First-principles data

r²SCAN+rVV10 predicts that a surface Mo atom (bonded to 10 Mo, and to O of the adsorbate; 0.1 Å above the adsorbate-free surface's top heavy atom; one of 2 alike) beside intact adsorbed BuPO3H2 on bare Mo(110) (coverage 0.65 per nm²) has a smallest bonded Mo–Mo distance of 2.66 angstrom, a Mo-Mo bond length (max) of 3.18 angstrom and a surface–adsorbate Mo–O bond length of 2.25 angstrom.